{"compound": "cubic In₃AlSb₄", "space_group": "No. 215", "method": "r2SCAN+rVV10 and r2SCAN", "orientationally averaged clamped-ion permittivity": 13.34}
{"compound": "2H-tungsten(IV) selenide", "method": "DFT (r2SCAN)", "orientationally averaged clamped-ion permittivity": 11.70, "average static dielectric constant": 11.9, "average polar phonon energy [meV]": 32, "mean phonon frequency [meV]": 24, "lab value": "static permittivity 16 (in the basal plane)"}
{"compound": "trigonal SrIr₂P₂", "space_group": "No. 154", "method": "DFT (r2SCAN)", "orientationally averaged clamped-ion permittivity": 32.72}
{"compound": "Sr3ZnTa2O9", "space_group": "P-3m1", "method": "DFT (r2SCAN)", "orientationally averaged clamped-ion permittivity": 4.20}
{"compound": "monoclinic Ba₈Bi₄O₁₇", "space_group": "No. 8", "method": "DFT (r2SCAN)", "orientationally averaged clamped-ion permittivity": 4.99}
{"compound": "alpha-dimagnesium tricarbide", "method": "DFT (r2SCAN)", "orientationally averaged clamped-ion permittivity": 5.10, "average static dielectric constant": 10.1, "average polar phonon energy [meV]": 75, "mean phonon frequency [meV]": 64}
{"compound": "orthorhombic NbVO₅", "space_group": "No. 62", "method": "DFT (r2SCAN)", "orientationally averaged clamped-ion permittivity": 4.83}
{"compound": "rhombohedral CaGa₂O(BO₃)₂", "space_group": "No. 155", "method": "DFT (r2SCAN)", "orientationally averaged clamped-ion permittivity": 2.58}
{"compound": "CuPtPS2", "space_group": "Cmc21", "method": "DFT (r2SCAN)", "orientationally averaged clamped-ion permittivity": 17.58}
{"compound": "tetragonal MgHg₃Te₄", "space_group": "No. 121", "method": "r2SCAN+rVV10 and r2SCAN", "orientationally averaged clamped-ion permittivity": 10.46}
{"compound": "cubic Li₂AgSb", "space_group": "No. 216", "method": "DFT (r2SCAN)", "orientationally averaged clamped-ion permittivity": 15.43}
{"compound": "tetragonal TiSnO₄", "space_group": "No. 109", "method": "DFT (r2SCAN)", "orientationally averaged clamped-ion permittivity": 5.40, "average static dielectric constant": 58.5, "average polar phonon energy [meV]": 78, "mean phonon frequency [meV]": 48}
{"compound": "orthorhombic CaLaGa₃O₇", "space_group": "No. 35", "method": "DFT (r2SCAN)", "orientationally averaged clamped-ion permittivity": 3.46}
{"compound": "hexagonal barium gallate (BaGa₂O₄)", "space_group": "No. 182", "method": "DFT (r2SCAN)", "orientationally averaged clamped-ion permittivity": 3.21}
{"compound": "HfGeTe4", "space_group": "Cmc21", "method": "r2SCAN+rVV10 and r2SCAN", "orientationally averaged clamped-ion permittivity": 13.29}
{"compound": "trigonal HgGeSe", "space_group": "No. 156", "method": "r2SCAN+rVV10 and r2SCAN", "orientationally averaged clamped-ion permittivity": 10.89}